Simulation summary

Within r²SCAN, an O atom (of a hydroxyl; neighbours Ga at 1.90 Å (which has 4 O), Zn at 2.04 Å (4 O); H at 0.981 Å; 0.98 Å from the defect) at interstitial H (charge +1; as a hydroxyl; nearest metals Ga at 2.4 Å, Zn at 2.6 Å, In at 2.6 Å, Ga at 3.1 Å and Ga at 3.5 Å) in non-crystalline In–Ga–Zn oxide with [In]:[Ga]:[Zn] = 1:1:4 (remark: such values missed their lab check; a learned potential made the glass) is found to have a ¹⁷O quadrupole coupling constant (C_Q) of -5.50 MHz and an electric field gradient asymmetry parameter of 0.82. the gas-phase reaction WF6 → WF5 + F was studied in a collision-limit estimate on ωB97M-V//PBE0-D3(BJ) (remark: not checked against measurements; may be wrong, to judge by measurements), where its maximum possible log10 k∞ at 200 °C, k∞ in s⁻¹ equals -33.5, its maximum possible log10 k∞ at 300 °C, k∞ in s⁻¹ equals -24.4 and its maximum possible log10 k∞ at 400 °C, k∞ in s⁻¹ equals -18.0. Within r²SCAN, fluorine interstitial at a coherent twin boundary (CTB) lying on (112) in cubic W [Im-3m] is found to have a fluorine Bader net charge at the most energetically favourable site within the fault of -0.85 e, a nearest-neighbour distance of F at the lowest-energy site in the fault of 2.082 Å, a fluorine Bader net charge away from the fault (bulk-like site) of -0.84 e, a distance between F and its closest neighboring atom, far from the fault of 2.014 Å and a relaxation volume Ω_rel in the bulk-like region distant from the fault of 11.1 Å^3. Within harmonic transition-state theory on rev-vdW-DF2, the reaction SiH2F2* → SiHF2* + H* on Si-terminated NbSi2(10-12) (remark: this method missed its lab check on barriers) is found to have a log10(kf/s⁻¹) at 200 °C of 12.9, a log10(kf/s⁻¹) at 300 °C of 13.0, a log10(kf/s⁻¹) at 400 °C of 13.0, a lg(k_rev/s⁻¹) at 300 °C, site-normalised, unit coverages of 9.9 and a log10 of the reactive sticking coefficient at 300 °C of 0.0. Within ωB97M-V/C-PCM//B3LYP-D4, the aqueous reaction CH3C(O)OOH + H15FSi10 (SMILES F[SiH]1[SiH]2[SiH2][SiH]3[SiH2][SiH]([SiH2]2)[SiH2][SiH]1[SiH2]3) → CH3COOH + H15FOSi10 (SMILES F[SiH]1O[SiH]2[SiH2][SiH]3[SiH2][SiH]([SiH2]2)[SiH2][SiH]1[SiH2]3) (in pure water, 1 M undissociated molecules, continuum solvation only) (remark: checked against only a few measurements) is found to have a Gibbs free energy of reaction at 25 °C of -503.8 kJ/mol. The O(Te) defect in rhombohedral GeTe was studied in r²SCAN+rVV10 (remark: this charge state isn't settled), where its nearest-neighbour distance dNN of O (neighbour: Ge), charge -2 equals 1.89 Å and its off-center displacement of O (charge state -2) equals 1.15 Å. Within r²SCAN, an In atom (bonded to 5 O; 2.72 Å from the defect) at interstitial H (charge -1; as H on metal; nearest metals Zn at 1.6 Å, Zn at 1.6 Å, In at 2.7 Å, Zn at 3.1 Å and Zn at 3.2 Å) in non-crystalline In–Ga–Zn oxide with [In]:[Ga]:[Zn] = 1:3:6 (remark: such values missed their lab check, which had only other elements; a learned potential made the glass; usually not the lowest form at this charge; includes a lasting rearrangement of the glass) is found to have an indium-115 quadrupolar coupling C_Q of -364 MHz and an electric field gradient asymmetry parameter of 0.58. Cu [Fm-3m] was studied in r²SCAN (remark: not checked against measurements), where its ballistic conductance per unit area across the (001) plane equals 1.11 ×10¹⁵ S/m², its ballistic conductance per unit area across the (110) plane equals 1.17 ×10¹⁵ S/m², its ballistic conductance per unit area across the (111) plane equals 1.12 ×10¹⁵ S/m² and its orientation-averaged ballistic conductance per unit area equals 1.14 ×10¹⁵ S/m².